BaRu2SiP [I4mm]; hybrid DFT (HSE06); theoretical energy band gap: 0.00 eV
RbKCsRhH6 [P3m1]; hybrid DFT (HSE06); theoretical energy band gap: 2.98 eV
P (phosphorus) [R-3m], pressure: 4 GPa; DD-r²SCANH; theoretical energy band gap: 1.67 eV [measured: P (bulk phosphorene (black phosphorus)) at ambient pressure: band gap 0.3 eV (298 K, bulk)]
PtPdSe4 [P2_1/c]; DFT (LDA); theoretical energy band gap: 0.17 eV
BaPt [R-3m]; hybrid DFT (HSE06); theoretical energy band gap: 0.00 eV
ZrTi2Pt3GeSi2 [Cm]; GW (G₀W₀@r²SCAN); theoretical energy band gap: 1.53 eV
stannite Ag2CdGeSe4; DFT (r2SCAN); theoretical energy band gap: 0.29 eV
IrZnIn2 [P6_3/mmc]; hybrid DFT (HSE06); theoretical energy band gap: 0.00 eV